First-principles data

Al3Ir in P63/mmc, Na3As-type, uniaxial tension along [0001], other stress components relaxed by DFT-r2SCAN => transverse strain (perpendicular to the load and to [2-1-10], at 15% tensile strain) -1.3 %, transverse strain (perpendicular to the load and to [2-1-10], at 17.5% tensile strain) -1.4 %
interstitial H defect in the near-interface region of an amorphous SiO2/monolayer MoS2 stack, interface 2, 0.4 Å deep in monolayer MoS2, binds 1 O when in charge state +1 and 1 S when in charge state -1 by TASK (remark: one site in one model; shallow levels aren't counted; its depth differs with its charge) => stable charge with the Fermi level at the VBM of monolayer MoS2 1 e, stable charge with the Fermi level at the CBM of monolayer MoS2 -1 e